{"formula": "C17H15ClO3S", "sg": "P-1", "xc": "r²SCAN+rVV10", "electron effective mass along a direction 5° from [10−1] [m_e]": 3.0, "electron effective mass me* (8° off the b-axis) [m_e]": 8.4, "electron effective mass along a direction 22° from [1−11] [m_e]": 42}
{"formula": "ordered Rb0.5K0.5ZnAs", "sg": "P-3m1", "xc": "r²SCAN+rVV10", "electron effective mass in the ab plane [m_e]": 0.074, "electron effective mass along c [m_e]": 0.32}
{"formula": "rubidium lanthanum tungstate", "sg": "C2/m", "xc": "r²SCAN", "electron effective mass perpendicular to the ab plane [m_e]": 4.9, "conduction-band effective mass along b [m_e]": 8.0, "effective mass of electrons along the crystallographic a axis [m_e]": 9.8}
{"formula": "AgP15 (silver phosphide)", "sg": "P-1", "xc": "r²SCAN+rVV10", "electron effective mass along a direction 18° from [1−10] [m_e]": 0.61, "electron effective mass along a direction 17° from [11−1] [m_e]": 0.90, "electron effective mass along a direction 24° from [111] [m_e]": 1.7}
{"formula": "TlGa(SeO4)2", "sg": "C2/m", "xc": "r²SCAN", "conduction-band effective mass along b [m_e]": 0.41, "electron effective mass along a direction 2° from [10−1] [m_e]": 0.64, "electron effective mass along a direction 2° from [101] [m_e]": 0.80}
{"formula": "KTl2YCl6 (potassium thallium yttrium chloride)", "sg": "P2_1/c", "xc": "r²SCAN+rVV10", "electron effective mass along a direction 13° from [001] [m_e]": 1.1, "conduction-band effective mass along b [m_e]": 1.4, "me* (13° from a*) [m_e]": 1.8}
{"formula": "FrEuW2O8 (francium europium tungsten oxide)", "sg": "C2/c", "xc": "r²SCAN+U", "me* (13° from a*) [m_e]": 7.0, "conduction-band effective mass along b [m_e]": 14, "electron effective mass along a direction 13° from [001] [m_e]": 24}
{"formula": "Na6AtBr5", "sg": "C2/m", "xc": "r²SCAN+rVV10", "electron m* at 8° relative to the a–b plane normal [m_e]": 0.30, "electron effective mass perpendicular to that direction [m_e]": 0.31}
{"formula": "Cs3YBi2S6 (cesium yttrium bismuth sulfide)", "sg": "C2/m", "xc": "r²SCAN+rVV10", "electron effective mass along a direction 3° from [100] [m_e]": 0.40, "conduction-band effective mass along b [m_e]": 0.45, "electron m* at 3° relative to the a–b plane normal [m_e]": 3.4}
{"formula": "K2PbCl4", "sg": "Pbam", "xc": "r²SCAN+rVV10", "electron effective mass along c [m_e]": 0.37, "effective mass of electrons along the crystallographic a axis [m_e]": 1.5, "conduction-band effective mass along b [m_e]": 4.3}
{"formula": "ordered Hg0.5Zn0.5Te", "sg": "Pmn2_1", "xc": "r²SCAN+rVV10", "effective mass of electrons along the crystallographic a axis [m_e]": 0.055, "electron effective mass along c [m_e]": 0.068, "conduction-band effective mass along b [m_e]": 0.069}
{"formula": "In2ThCl6", "sg": "P21/c", "xc": "r²SCAN+rVV10", "electron effective mass along a direction 11° from [001] [m_e]": 5.9, "conduction-band effective mass along b [m_e]": 8.9, "me* (11° from a*) [m_e]": 9.1}